* the reaction SiHF2* → SiF2* + H* on Si-terminated tetragonal MoSi2(112): harmonic transition-state theory on RPBE//rev-vdW-DF2 (remark: no saddle, as the path falls straight to the products) log10 k_fwd (s⁻¹) at 200 °C 5.9, log10 k_fwd (s⁻¹) at 300 °C 6.9, log10 k_fwd (s⁻¹) at 400 °C 7.7, log10 of the reverse reaction rate per site in s⁻¹ at unit coverages and 300 °C 7.4
* reaction cyclo[CH(SiCl3)CHCHCHCH]* → (Cp)* + SiCl3* on Ni/Si-terminated NiSi(010) (axes b < a < c): r2SCAN+rVV10//rev-vdW-DF2 (remark: not checked against measurements) Δ_rE for separately adsorbed species -0.54 eV
* β-silicon nitride, O–Al defect pair (O_i–Al_Si), ground-state structure at each charge state q: r²SCAN (remark: one charge would lose its carrier to a band; not checked against measurements) trap level E_t − E_v (1+/0) -0.21 eV, pressure coefficient of ε(+1/0) − E_V -1 meV/GPa, shift per unit pressure of the (+1/0) trap depth measured from the conduction band edge, E_C − E_T 15 meV/GPa
* initially bare monoclinic HfO2 (-111) surface at a HF coverage of 1.5 nm⁻², lateral cell area of 1.31 nm²: r2SCAN+rVV10 initial mean Bader charge of surface O later bonded to 1 added H -1.25 e, average Bader charge on surface O atoms with 1 added H, after surface modification -1.29 e, average backbond length to Hf before the modification for surface O bound to 1 of the added H (intact backbonds only) 1.968 Å, average length of the unbroken O–Hf back bonds after surface modification, for surface O atoms with 1 added H attached 2.172 Å
* a-InGaZnO4 obtained at a quenching rate of 270 K ps⁻¹, O vacancy (charge +1; the missing O was bonded to 2 Ga and 1 Zn; nearest metals Ga at 1.8 Å, Ga at 2.0 Å, Zn at 2.5 Å, Zn at 3.1 Å and In at 3.3 Å): HSE06 on r2SCAN geometries (remark: not checked against measurements; a learned potential made the glass; this form is never the stable one in HSE06) second-moment width √M_2 of the full In, Ga and H ESR hyperfine envelope 49.1 mT, rms EPR linewidth ΔB_rms (whole pattern, In, Ga and H hyperfine structure, top-contributing nucleus left out) 34.0 mT, PR_spin (fraction of cell, ≈170 atoms) 0.051
* bixbyite indium oxide, As at the O position (As_O), charge +1, atom: As with 1 O at 1.88 Å and 3 In at 2.40 to 2.58 Å, part of the defect: r2SCAN ΔSCF (remark: such values missed their lab check) ΔE_B(As 3d) relative to As_In (q = +2) -3.59 eV, initial-state component of the As 3d XPS chemical shift, referenced to arsenic substituting for indium in the +2 charge state -3.51 eV, final-state screening term in ΔE_B(As 3d) relative to As_In(q = +2) -0.08 eV
* fluorite-type CoSi2 in Fm-3m, Re migration by the vacancy mechanism, path: the lowest for long-range travel, on Co's site, paired with a vacancy of Co: r²SCAN (remark: not checked against measurements) minimum eigenvalue of ΔP_ij = P_ij(saddle) − ⟨P_ij(ground state)⟩, averaged over orientations, P being the elastic dipole tensor (positive for expansion) -0.4 eV, intermediate principal component of the activation elastic dipole, saddle point minus orientation-averaged ground state (positive if it expands the crystal) 4.4 eV, largest principal value of the saddle-point elastic dipole tensor relative to the orientationally averaged ground-state dipole tensor (positive for lattice expansion) 11.0 eV
* indium gallium oxide (amorphous, 2 In per 1 Ga), O atom (bonded to 3 In and 1 Ga; 3.05 Å from the defect) at an O vacancy holding one H (charge +1; as H on metal; the missing O was bonded to 2 In and 1 Ga; nearest metals In at 1.9 Å, In at 2.1 Å, Ga at 2.6 Å, Ga at 3.1 Å and Ga at 3.3 Å): r²SCAN (remark: not checked against measurements; a learned potential made the glass; without the cell's charged background, about 0.2 eV higher per unit of positive charge; with the core hole its sign may differ) initial-state contribution to the O 1s binding energy shift from the average over O atoms in the defect-free film 0.21 eV, initial-state contribution to the O 1s binding energy shift, referenced to the same atom with no defect present -0.07 eV
* Cl-covered α-cristobalite SiO2(101) (Cl coverage = 4.9 nm⁻²), surface Si atom (bonded to 3 O and Cl; 2.4 Å below the surface's top heavy atom; one of 4 alike): r2SCAN+rVV10 r(Si-O) 1.61 Å, r(Si-Cl) 2.02 Å
* gas-phase reaction Ru(tmm)(CO)3 → Ru(tmm)(CO)2 + CO, tmm: trimethylenemethane: CCSD(T)//PBE0-D3(BJ) (remark: the same calculation in ωB97M-V missed its lab check) enthalpy of reaction at 298 K 182.1 kJ mol⁻¹
* unmodified β-Ga2O3(010) surface, reaction Ga* + 3 Hacac(g) → Ga vacancy holding 3 H + Ga(acac)3(g) at a top Ga atom (originally bonded to 3 O), lateral cell area of 1.37 nm²: HSE06-D3(BJ)//r2SCAN+rVV10 (remark: r2SCAN+rVV10 missed its lab check on which materials etch; the surface is metastable, as it has a lower form) overall reaction energy per atom removed -3.80 eV
* HfN in Fm-3m, Ni on N's site: r²SCAN Ni Bader charge -2.03 e, local magnetic moment on Ni 0.0 μB, Ω_rel 10.3 Å³, closest Ni-Hf contact 2.35 Å
* gaseous W(CO)2(N2), name: dicarbonyl(dinitrogen)tungsten: ωB97M-V//ωB97X-D3(BJ) singlet–triplet electronic energy gap (E_T − E_S) 0.33 eV
* 2H-aluminum nitride, Fe at the Al position (Fe_Al), neutral defect with 5 unpaired electrons: r²SCAN smallest eigenvalue of the on-site force-constant matrix of Fe 17.3 eV/Å², intermediate principal value of the onsite force-constant tensor Φ_ii of the iron atom 19.5 eV/Å², Fe self-force constant along the stiffest principal axis 19.5 eV/Å²
* amorphous In-Ga-Zn oxide (In:Ga:Zn = 4:2:3), O atom (neighbours Zn at 2.05 Å (which has 4 O), In at 2.14 Å (5 O), In at 2.17 Å (6 O), In at 2.27 Å (5 O); 2.54 Å from the defect) at an O vacancy (charge 0; the missing O was bonded to 3 In and 1 Zn; nearest metals In at 1.7 Å, In at 2.1 Å, Zn at 2.4 Å, In at 2.7 Å and Zn at 3.1 Å): HSE06 ΔSCF on r2SCAN geometries (remark: not checked against measurements; a learned potential made the glass; it may ionize in a larger cell) O 1s core-level binding energy shift relative to the O average in the defect-free film -0.44 eV
* otherwise hydrogen-terminated Si(110) surface, band of the scissor of SiH2 bonded to Cl and Si (one mode per cell) at the reacting site after the step SiH2Cl2(g) → SiH2Cl* + Cl* (at two bonded surface atoms (bare Si and bare Si)), lateral cell size 1.3 nm²: GGA-PBEsol (remark: not checked against measurements; the product may have lower forms; rough, from few k-points) total in-plane IR intensity per cell (both components added) 230 km/mol
* homogeneous gas reaction in which PtCl2(CO)2 oxidatively adds HI to afford PtHCl2I(CO)2: PW6B95-D3(BJ)//ωB97X-D3(BJ) (remark: the same calculation in ωB97M-V missed its lab check on transition metals' reaction enthalpies) ΔH_rxn at 298 K 79.7 kJ mol⁻¹
* amorphous MoO3 with 4.1 OH per nm² (a model of molybdenum's native oxide), reaction C2H5O* → C2H4O + H* at a full inhibitor layer of ethanol (bound by EtOH + OH* → C2H5O* + H2O; 3.4 per nm²), 1.46 nm² cell: transition-state theory on rev-vdW-DF2//r2SCAN+rVV10 (remark: r2SCAN+rVV10 missed its lab check on layers' densities and losses; an upper limit; from a constrained structure, not a true saddle; one patch of a glass that a learned potential made; with estimated vibrations) Arrhenius activation energy for the forward reaction (250 °C) 1.06 eV, 250 °C rate constant in the forward direction, as log10(k/s⁻¹) 3.2
* amorphous InGa3Zn2O8 with an amorphous HfO2 overlayer, Hf atom (bonded to 6 O at 2.01 to 2.50 Å; 5.6 Å into the amorphous HfO2 from the interface) in a stack: HSE06 ΔSCF (remark: atoms' shifts narrowly missed their lab check; one small model of the interface; the frozen core made Hf's shifts 21% too large in test molecules) Hf 4f binding energy shift relative to the average inside the amorphous HfO2 -0.07 eV
* Ni + I system (two neutral atoms in free space), lowest electronic state found, classical scattering, repulsive part of the potential, vs. center-of-mass energy: scalar-relativistic Hartree-Fock (remark: not checked against measurements) transport cross section at 100 eV 4.44 Å², transport cross section at 300 eV 2.82 Å², transport cross section at 1000 eV 1.55 Å², transport cross section at 3000 eV 0.819 Å²
* the reaction RuCp2(g) + 15 H2(g) → Ru(s) + 10 CH4(g): r2SCAN+rVV10//rev-vdW-DF2 (remark: this method missed its lab check, putting depositions too far uphill) reaction energy without zero-point or thermal corrections -13.36 eV, Δ_rG at 200 °C, p_i = 1 bar for every gas -8.24 eV, Δ_rG at 300 °C, p_i = 1 bar for every gas -7.66 eV, Δ_rG at 400 °C, p_i = 1 bar for every gas -7.02 eV
* Si(CH3)3(N(C(CH3)(NCH(CH3)2))(CH(CH3)2)) adsorbed on Cu(111): RPBE//rev-vdW-DF2 (remark: the same calculation in rev-vdW-DF2 missed its lab check) adsorbate binding energy (negative = attractive) 0.59 eV, ΔE_f [CH4(g)/NH3(g)/SiH4(g)/H2(g) reference] 10.25 eV
* antipolar o-ZrO2 (100) film (Pbca, freestanding, 6 cation layers thick), 1 oxygen per 27 Å² of each face exchanged for 2 fluorine apiece, indices for lattice parameters 10.1, 5.3 and 5.1 Å: r2SCAN on r2SCAN+rVV10 geometries (remark: not checked against measurements) specific surface energy (mean of both faces, relative to the crystal and free HF and H2O at 0 K) 0.3 J/m2, ΔE vs. bulk m-phase (P21/c) and free HF and H2O at 0 K 129.7 meV per cation, parent bulk phase energy with the monoclinic (P21/c) bulk set to zero 39.8 meV per cation, energy of the exchange reaction between the bare film and HF, evolving H2O, per O replaced by 2 F (negative if exothermic) -2.597 eV, abs. face-to-face vacuum-level offset 0.00 eV
* gaseous Hmmp, name: 1-methoxy-2-methyl-2-propanol: ωB97M-V//ωB97X-D3(BJ) E(cation//cation) − E(cation//neutral) -1.22 eV